First-principles data

formula & space group & system & method & remark & WF [eV] & experiment \\
\hline
Sc2Ni2Sn & P4/mbm & (100) surface, 7.1 Å film & r²SCAN & - & 3.44 & - \\
TiSi & Cmmm & (100) surface, 10.9 Å film & LDA & - & 3.78 & - \\
(001) Te surface & Pm-3m, no. 221 & 16.0-Å-thick slab & LDA & - & 4.91 & Te (P3121): work function 4.73 eV (approximate, photoelectric threshold) \\
gudmundite (FeSSb) & - & (010) slab, 8.8-Å-thick slab & PBEsol & doubtful & 4.77 & - \\
La3Sc & - & (0001) film, about 8 Å thick & AM05 & - & 3.16 & - \\
(010) C₅HfTa₂V₂ surface & Imm2, no. 44 & 6.6-Å-thick slab & PBE & - & 3.66 & - \\
HfCd & P4/nmm & (110) surface, 8.6 Å film & PBE & - & 3.69 & - \\
Mn2CdSi & P4/mmm & (110) surface, 5.8 Å film & PBEsol & - & 4.43 & - \\
(10-10) HfN surface & P6₃/mmc, no. 194 & 8.1-Å-thick slab & PBEsol & - & 3.86 & HfN (Fm-3m): work function 3.7 eV \\
(010) Ge₂NiPd surface & Pmc2₁, no. 26 & 12.0-Å-thick slab & r²SCAN & - & 4.25 & - \\
(11-20) WC-type MoP surface & - & 11.4-Å-thick slab & PBE & - & 4.59 & - \\
(11-20) BeSiZr surface & P6₃/mmc, no. 194 & 3.7-Å-thick slab & LDA & - & 4.26 & - \\